Calculated properties

Sr₂Pt₅Ga₄ (Fmmm, No. 69) | r²SCAN | volume-normalized absorption cross section of a small nanosphere in water (400–700 nm) 24 μm²/μm³ | volume-normalized absorption cross section of a small nanosphere in water (700–1350 nm) 4.8 μm²/μm³
Ba₇In₂SbN₂ (Cmmm, No. 65) | r2SCAN+rVV10 | size of the Sb NMR quadrupolar coupling CQ 8.07 MHz | maximum antimony nuclear quadrupole resonance (NQR) frequency 2.33 MHz | zz component of the N electric-field-gradient tensor in its principal axis system 0.69 ×10²¹ V/m² | EFG asymmetry parameter η at the N site 0.15 | size of the N NMR quadrupolar coupling CQ 0.340 MHz | maximum nitrogen nuclear quadrupole resonance (NQR) frequency 0.268 MHz
LaYAl₂ (Amm2, No. 38) | r²SCAN | shortest Al–Al bond length 2.65 Å | minimum yttrium–aluminum bond distance d_min 3.21 Å | minimum lanthanum–aluminum bond distance d_min 3.24 Å
Ba₂YAlTe₅ (Cmc2₁, No. 36) | r2SCAN+rVV10 | bulk-to-shear modulus ratio 1.89 | longitudinal elastic wave velocity (vl) 3.22 km/s | shear wave velocity 1.80 km/s | vm 2.00 km/s | Debye characteristic temperature 181 K | minimum lattice contribution to the thermal conductivity 0.35 W/m-K
BaCaAmSbO6 (C2/c) | r²SCAN | computed electronic band gap 0.46 eV
CaFe₂AsN (Cmcm, No. 63) | r²SCAN | computed electronic band gap 0.00 eV
Tl₂NiAs₂O₆ (P1̄, No. 2) | r2SCAN+U+rVV10 shifted to the HSE06 gap | photon energy hν at the 1 per micron onset of direct absorption 3.36 eV | computed absorption onset energy minus bandgap 0.08 eV | photon energy hν at the 10 per micron onset of direct absorption 4.07 eV | 589 nm absorption coefficient due to k-conserving transitions 0.00 per μm | maximum theoretical PV efficiency for a 0.5-micrometer-thick absorber (direct absorption only) 1.4 %
ordered Hf₀.₅Zr₀.₅CuSi₂ (P4mm, No. 99) | r²SCAN | avg. Bader vol. (Hf) 13.5 Å3 | avg. Bader vol. (Zr) 13.8 Å3 | avg. Bader vol. (Cu) 12.3 Å3 | avg. Bader vol. (Si) 17.6 Å3
SrCa2Ti2O7 (P42/mnm) | r²SCAN | n(Ti 3d) per atom summed over filled states 2.0 | titanium 3d band centre (filled states only, valence band top at zero) -3.12 eV | n(O 2p) per atom summed over filled states 5.1 | oxygen 2p band centre (filled states only, valence band top at zero) -1.97 eV
MnAl₂WO₈ (Cmmm, No. 65) | r2SCAN+U | C11 650 GPa | C12 31.2 GPa | C13 103 GPa | C22 341 GPa | C23 162 GPa | C33 516 GPa
K₂NpGeSe₄ (P2/m, No. 10) | HSE | computed electronic band gap 1.44 eV
MgTe (R3m, No. 160) | r2SCAN+rVV10 | B0 38 GPa
Rb₂Si₂S₅ (C2/c, No. 15) | r2SCAN+rVV10 | minimum silicon–sulfur bond distance d_min 2.03 Å | minimum rubidium–sulfur bond distance d_min 3.26 Å
Ra₂UZrO₆ (Fm3̄m, No. 225) | r2SCAN+U | zz component of the O electric-field-gradient tensor in its principal axis system -1.44 ×10²¹ V/m² | EFG asymmetry parameter η at the O site 0.20 | size of the O NMR quadrupolar coupling CQ 0.890 MHz | maximum oxygen nuclear quadrupole resonance (NQR) frequency 0.265 MHz
NaAu₃ZrSe₄ (P4̄3m, No. 215) | HSE | computed smallest valence-to-conduction band separation at the same k-point 1.16 eV | computed band gap in the presence of spin-orbit coupling 0.91 eV | computed direct gap Eg,dir with spin-orbit coupling included 1.00 eV
TiVO3 (R-3) | r2SCAN+U | C11 320 GPa | C12 158 GPa | C13 125 GPa | C33 266 GPa | C44 105 GPa | C14 -8.0 GPa
C₈H₁₆CaO₉P₂ (C2/c, No. 15) | r2SCAN+rVV10 | hole mass 13° off the c-axis 6.6 m0 | hole effective mass along the b axis 16 m0 | effective mass of holes at 13° to the bc-plane normal 27 m0
monoclinic TlGaS₂ | r2SCAN with spin–orbit coupling | valence-band spin splitting 0.00 meV | valence-band spin-splitting strength αv 0.00 eV Å | spin-splitting energy ΔE (CB) 0.00 meV | linear spin-splitting coefficient of the conduction band 0.00 eV Å
TiNbPt₂ (P4/mmm, No. 123) | r²SCAN | density of states at the Fermi level with spin-orbit coupling 0.61 per eV per atom | atomization energy per atom with SOC 6.16 eV atom⁻¹
LaSc₂Al (P4/mmm, No. 123) | r²SCAN | imaginary part of the interband dielectric function at 0.5 eV 57 | imaginary part of the interband dielectric function at 0.75 eV 58 | imaginary part of the interband dielectric function at 1 eV 47 | imaginary part of the interband dielectric function at 1.25 eV 37 | imaginary part of the interband dielectric function at 1.5 eV 29 | imaginary part of the interband dielectric function at 2 eV 22
Ti₃Ta₃Ir₂ (R32, No. 155) | r²SCAN | unscreened Drude plasma energy 3.59 eV | lowest volume plasmon energy Ep 22.41 eV | localized surface plasmon resonance quality factor −ε1/ε2 at 633 nm 0.07 | opaque-surface solar absorptance α_sol 36 % | luminous transmittance of a 10 nm thick film 12 % | hyperbolic spectral bandwidth Δ(ħω) 0.00 eV
Au₆GaGe (P1̄, No. 2) | r²SCAN | plasma frequency 6.10 eV | square root of the mean-square Fermi velocity 9.95 ×10⁵ m/s | ρ0λ product 13.6 ×10⁻¹⁶ Ω m² | minimum plasma frequency 5.94 eV | plasma frequency along the direction where it is highest 6.32 eV | figure of merit ρλ along the optimal transport axis 12.5 ×10⁻¹⁶ Ω m²
Ca2Ni4AlSi3 (P-4m2) | r²SCAN | C11 187 GPa | C12 59.3 GPa | C13 97.5 GPa | C33 162 GPa | C44 64.6 GPa | C66 43.5 GPa
Sc₂RhGa₃ (P6₃/mmc, No. 194) | r²SCAN | avg. Bader vol. (Sc) 12.0 Å3 | avg. Bader vol. (Rh) 22.3 Å3 | avg. Bader vol. (Ga) 17.8 Å3